According to r2SCAN+rVV10, La4SbTe3 [Cmmm] has a reflectivity for light of wavelength 450 nm of 26 %, a reflectivity for light of wavelength 550 nm of 21 %, a reflectivity for light of wavelength 633 nm of 21 % and a reflectivity for light of wavelength 650 nm of 20 %.
At the DFT-r2SCAN level, Mg3Au3Zn2 [Immm, #71] shows a reflectivity for light of wavelength 450 nm of 82 %, a reflectivity for light of wavelength 550 nm of 79 %, a reflectivity for light of wavelength 633 nm of 80 % and a reflectivity for light of wavelength 650 nm of 81 %.